Calculations on La2ScZrP4 in P2/m with DFT (r2SCAN) yield a density of electronic states at ε_F of 0.23 per eV per atom.

With DFT (r2SCAN), we obtain for CaRhZn4 in F-43m a density of electronic states at ε_F of 0.61 per eV per atom.

Calculations on N14 O2 Pa9 in No. 147 with DFT (r2SCAN) yield a density of electronic states at ε_F of 0.46 per eV per atom.

With DFT (r2SCAN), we obtain for La2 Rh2 Y1 in No. 127 a density of electronic states at ε_F of 0.88 per eV per atom.

Calculations on Fe3 Si4 Ti2 in No. 64 with DFT (r2SCAN) yield a density of electronic states at ε_F of 0.44 per eV per atom.

Calculations on Ca6SbO8 in Fm-3m with DFT (r2SCAN) yield a density of electronic states at ε_F of 0.16 per eV per atom.

Calculations on SrAgAlSn2 in I-4m2 with DFT (r2SCAN) yield a density of electronic states at ε_F of 0.29 per eV per atom.

Calculations on Fe3 La2 in No. 164 with r2SCAN+rVV10 yield a density of electronic states at ε_F of 0.93 per eV per atom.

With DFT (r2SCAN), we obtain for ScHf7 in Immm a density of electronic states at ε_F of 0.44 per eV per atom.

With DFT (r2SCAN), we obtain for Nb5Zn in Cmmm a density of electronic states at ε_F of 0.98 per eV per atom.

With DFT (r2SCAN), we obtain for Mn3 Pd12 W1 in No. 123 a density of electronic states at ε_F of 0.53 per eV per atom.

Calculations on Ir1 Mg2 Zn2 in No. 15 with DFT (r2SCAN) yield a density of electronic states at ε_F of 0.38 per eV per atom.